Simulation summary

crystal; space group; theory; result
Cs2AuH5; I4mm; DFT (r2SCAN); atomic volume 23 Å³ per atom
B20 chromium monogermanide; -; DFT-PBEsol; net spin moment 0.4 Bohr magnetons per atom